PBEsol on HSE06 geometries gives Li on Al's site next to Mg on Al's site in wurtzite AlN (space group P63mc) (charge 0, spin 3/2, about Cs symmetry, nucleus: Al with 4 N at 1.86 to 1.89 Å, 1.86 Å from the atom with the most spin, mean of 2 alike) an e²qQ/h of ²⁷Al of 2.02 MHz and a local spin population from Voronoi analysis of 0.003 electrons.